Crystal; Symmetry; Case; Method; Remark; Result
two-atom system of uncharged Na and Pd in free space; -; lowest potential curve found, separated-atom asymptote set to zero; scalar-relativistic Hartree-Fock; not checked against measurements; "E_int at R = 1.1 Å 55.43 eV; E_int at R = 1.2 Å 35.72 eV; E_int at R = 1.3 Å 22.88 eV; E_int at R = 1.4 Å 14.85 eV; E_int at R = 1.5 Å 9.813 eV; E_int at R = 1.6 Å 6.545 eV"
loss of one H atom from adsorbed CHNH2 to the Ru(10-11) surface, leaving CNH2* and H*; -; -; rev-vdW-DF2; not checked against measurements; reaction energy relative to isolated adsorbed species, without coadsorbate interactions -0.65 eV
InGaZnO4 (IGZO); P2/m; Ag substitutional on Ga (Ag_Ga), Ga and Zn ordered in rows, charge -1, spin 1/2, about Cs symmetry, nucleus: O with 1 Ag at 2.09 Å and 3 In at 2.16 to 2.19 Å, 2.09 Å from the atom with the most spin; PBEsol on HSE06 geometries; -; "isotropic part of the ¹⁷O hyperfine tensor -38.2 MHz; axial component of the ¹⁷O hyperfine tensor, (A∥ − A_iso)/2 -19.1 MHz; ¹⁷O quadrupole coupling constant -2.15 MHz; Voronoi atomic spin population ρ 0.122 electrons"
amorphous Ga-Zn-O with Ga:Zn = 5:1; -; "O atom (bonded to 3 Ga; to 2 Ga without the defect; 3.59 Å from the defect) at an O vacancy holding one H (charge -1; as H on metal; the missing O was bonded to 3 Ga; nearest metals Ga at 1.6 Å, Ga at 1.8 Å, Ga at 2.1 Å, Ga at 3.4 Å and Ga at 3.4 Å)"; HSE06 on r²SCAN geometries; "such values missed their lab check; a learned potential made the glass; metals trap two of the electrons, and in HSE06 such forms are almost never as stable as charge +1"; C_Q(¹⁷O) 5.31 MHz
two-atom system of uncharged Mn and Cd in free space; -; lowest potential curve found, separated-atom asymptote set to zero; scalar-relativistic MP2; not checked against measurements; "E_int at R = 0.3 Å 7755.9 eV; E_int at R = 0.35 Å 5217.9 eV; E_int at R = 0.4 Å 3639.1 eV; E_int at R = 0.45 Å 2622.0 eV; E_int at R = 0.5 Å 1938.2 eV; E_int at R = 0.6 Å 1043.9 eV"
nitrogen-on-oxygen substitutional defect in amorphous indium-gallium-zinc oxide (In:Ga:Zn molar ratio of 2:1:1); -; threefold O site in the pristine host, with Ga at 1.87 Å and In at 2.05 and 2.14 Å; r2SCAN meta-GGA; "a learned potential made the glass; not checked against measurements, and a related check on crystals missed; one site in one model"; "ΔE for filling V_O with ½N2 (q = 0 → -1, EF = E_CBM, negative if favorable) 0.67 eV; ΔE for filling V_O with ½N2 (q = +2 → -1, EF = E_CBM, negative if favorable) 0.15 eV"
HfO2:Ce (Pca2₁, Ce on 6.25% of cation sites); -; biaxially strained (-3%) (001) film, single Hf30Ce2O64 SQS, coherent polarization reversal through the tetragonal structure; r²SCAN+rVV10; -; "average displacement of the anions with respect to the cations 0.595 Å; mean effective charge of an anion over its switching displacement -2.05 e"
hydroxylated β-Ga2O3(010) surface with 5.8 terminal and 5.8 bridging OH groups per nm²; -; "band of the antisymmetric Ga-O stretch of OH bonded to two Ga (mixed with the skeletal bend at OH bonded to two Ga; Ga-O stretch of OH bonded to Ga; 8 modes per cell), cell area 1.4 nm²"; r²SCAN+rVV10; -; mean length of the bonds involved in the stretch 1.895 Å
Co native oxide surface model: wurtzite CoO(0001), 5.7 OH/nm², all bridging; -; reaction O-H* + Mo(NMe2)4 → O-Mo(NMe2)3* + HNMe2 (Mo(NMe2)4 = tetrakis(dimethylamido)molybdenum), 1.40 nm² supercell; rev-vdW-DF2//r²SCAN+rVV10; "r2SCAN+rVV10 missed its lab check on barriers; a spin crossing wasn't calculated; this method nearly closes the oxide's gap"; transition-state energy relative to the separated reactants -1.05 eV
0.25 ML O(fcc)/Ir(111)-(2×2); -; C atom (bonded to H, 2 C and Mg, and to Ir of the surface) of intact adsorbed MgCp2, adsorbed at a surface density of 0.98 × 10¹⁴ per cm²; RPBE ΔSCF on r²SCAN+rVV10 geometries; "not checked against measurements; partly dissociated, with a bond stretched by over 18%"; core-level C 1s binding-energy shift (relative to C bonded to H, 2 C and Mg in gaseous MgCp2, after adding the adsorbate-free surface's work function) -0.41 eV
amorphous Si3N4 with surface densities of 4.3 NH2 and 4.3 NH per nm²; -; "bis(cyclopentadienyl)dimethylhafnium adsorbed on a full inhibitor layer of acetylacetone (enol) (bound by Hacac + NH2* → C5H7O2* + NH3; 3.4 per nm²), less one molecule per cell,, 1.16 nm² supercell"; transition-state theory on rev-vdW-DF2//r²SCAN+rVV10; "not checked against measurements; one patch of a glass that a learned potential made; the slab has a lower form; with estimated vibrations"; "activation energy for molecular desorption from the Arrhenius equation at 250 °C 0.59 eV; lg(k_des/s⁻¹), molecular desorption, T = 150 °C 10.8; lg(k_des/s⁻¹), molecular desorption, T = 250 °C 12.1; lg(k_des/s⁻¹), molecular desorption, T = 350 °C 13.0"
ionizing collision of an electron with a free YH2(OH) molecule producing YH(OH) + H⁺ + 2e; -; -; B2GP-PLYP-D3(BJ)//ωB97X-D3(BJ); not checked against measurements; thermodynamic threshold (T = 0 K) 16.49 eV
In3Co; P42/mnm; geometry optimized at the r²SCAN level; LAK; -; "ρλ along the a axis at constant λ 45.2 ×10⁻¹⁶ Ω m²; c-axis ρ₀λ figure of merit in the constant-mean-free-path approximation 37.6 ×10⁻¹⁶ Ω m²; resistivity scaling figure of merit ρλ (constant-λ approximation, from orientation-averaged σ) 42.4 ×10⁻¹⁶ Ω m²"
Al/Sc-terminated Al3Sc(111) with adsorbed CH3NH2; -; -; detailed balance with unit sticking on rev-vdW-DF2; this method missed its lab check on binding energies; "log10 of the rate constant for desorption in s⁻¹ at 200 °C 4.7; log10 of the rate constant for desorption in s⁻¹ at 300 °C 6.6; log10 of the rate constant for desorption in s⁻¹ at 400 °C 8.0"
the aqueous equilibrium [SiF3(OH)2]⁻ + H2O ⇌ [SiF3(OH)3]²⁻ + H⁺; -; -; PBE0-D3(BJ)/SMD//B3LYP-D4 with no outer waters and a literature proton hydration energy; "the same calculation in ωB97M-V/SMD missed its lab check; the method's mean absolute error on like measurements is 4.1 log units"; negative base-10 logarithm of the acid dissociation constant at 25 °C 23.6
HfCl4 adsorbed on Pt(111), with a quarter layer of O in fcc hollows (2×2); -; coverage 0.94 per nm², intact; rev-vdW-DF2; a bond of the surface opens; shortest adsorbate–surface Hf–O distance 1.88 Å